According to PET-MAD-S 1.6 (machine-learned potential), Sc6As2SeS in Pm has a heat of formation of -1.40 eV per atom. According to LDA, La3AuZn2 in P4/mmm (remark: doubtful: it includes the strain energy of another functional's geometry) has a heat of formation of -0.40 eV per atom. At the GGA-PBEsol level, HfZrCTe in P-3m1 shows a heat of formation of -0.97 eV per atom. At the PET-OMat-S (machine-learned potential) level, NbMoSe$_4$ in C2/m (remark: doubtful: it includes the strain energy of another functional's geometry) shows a heat of formation of -0.75 eV per atom. At the BEEF-vdW level, Fe13InGa2 in Amm2 (remark: doubtful: it includes the strain energy of another functional's geometry) shows a heat of formation of 0.01 eV per atom. In the lab, Al2SiO5 (P-1) shows a formation enthalpy of -3.3439 eV/atom (kyanite, 298.15 K). According to LAK, kyanite (Al$_2$SiO$_5$) (remark: doubtful: it includes the strain energy of another functional's geometry) has a heat of formation of -3.24 eV per atom. According to r²SCAN, SrPtZn in P6$_3$/mmc has a heat of formation of -0.78 eV per atom. At the GGA-PBEsol level, Hf3ZrO2 in Imma shows a heat of formation of -1.78 eV per atom. At the GGA-PBEsol level, Ba$_3$Mg$_3$Au$_6$ZnCd$_2$ in C2 shows a heat of formation of -0.54 eV per atom. At the GGA-PBEsol level, La$_2$Sc$_4$Ge$_3$O$_2$ in I4/mmm shows a heat of formation of -1.72 eV per atom. At the HSE level, CsGaH$_4$ in Pnma (remark: doubtful: two programs disagree under PBEsol) shows a heat of formation of -0.24 eV per atom. According to WC, MgNbPt$_2$ in P4/mmm (remark: doubtful: it includes the strain energy of another functional's geometry) has a heat of formation of -0.76 eV per atom. At the HSE level, Fe$_2$TlS$_2$ in I4/mmm (remark: doubtful: it includes the strain energy of another functional's geometry) shows a heat of formation of 0.16 eV per atom. At the r²SCAN level, Pt$_2$Co$_3$NiCu$_6$ in Cm shows a heat of formation of 0.02 eV per atom. According to vdW-DF3-opt2, In$_5$N$_2$P$_2$Sb in I-4m2 (remark: doubtful: it includes the strain energy of another functional's geometry) has a heat of formation of 0.09 eV per atom. At the PET-OMat-S (machine-learned potential) level, Ni$_3$Pd$_3$C$_2$ in C2 shows a heat of formation of 0.13 eV per atom. According to LDA, Zn2Mo3O8 in P63mc (remark: doubtful: it includes the strain energy of another functional's geometry) has a heat of formation of -2.18 eV per atom. According to GGA-PBEsol, Ca2LaFe3O9 in P-3m1 has a heat of formation of -2.25 eV per atom. At the GGA-PBEsol level, TiNb$_2$Si$_3$Ge$_3$ in C2 shows a heat of formation of -0.56 eV per atom. According to r²SCAN, Sr$_3$Ca$_2$Al$_5$Sn in P-6m2 has a heat of formation of -0.39 eV per atom. According to r²SCAN, SrNi$_4$Ga$_2$ in I4/mcm has a heat of formation of -0.30 eV per atom. At the rev-vdW-DF2 level, YFeB in P4/nmm (remark: doubtful: it includes the strain energy of another functional's geometry) shows a heat of formation of -0.41 eV per atom. At the r2SCAN-L level, a 2D sheet of ScHf$_3$Te$_8$ in C2/m (1 layer) (remark: doubtful: it includes the strain energy of another functional's geometry) shows a heat of formation of -0.96 eV per atom. According to MACE-MPA-0 (machine-learned potential), Hf2Zr2SO5 in P1 has a heat of formation of -2.79 eV per atom. At the PET-OMat-S (machine-learned potential) level, Ti$_2$Pd$_3$ in Cmcm shows a heat of formation of -0.61 eV per atom. At the optB88-vdW level, ordered LaSe$_{0.5}$S$_{0.5}$Te$_2$ in Amm2 (remark: doubtful: it includes the strain energy of another functional's geometry) shows a heat of formation of -1.34 eV per atom. According to r²SCAN, ScMn$_2$Ga$_4$ in I4/mmm has a heat of formation of -0.38 eV per atom. According to r²SCAN, Ru$_2$Ni$_2$Cu in I4/mmm has a heat of formation of 0.11 eV per atom. At the PET-OMat-S (machine-learned potential) level, Y$_6$Co$_3$PdAu$_2$C$_3$ in C2/m shows a heat of formation of -0.61 eV per atom. According to LDA, MgCdSeTe in Cc (remark: doubtful: it includes the strain energy of another functional's geometry) has a heat of formation of -0.71 eV per atom. According to LDA, Cu$_5$In in P-62m (remark: doubtful: it includes the strain energy of another functional's geometry) has a heat of formation of 0.05 eV per atom. At the r2SCAN+rVV10 level, Sr$_6$Co$_2$C$_6$P$_5$N in Pm shows a heat of formation of -0.38 eV per atom.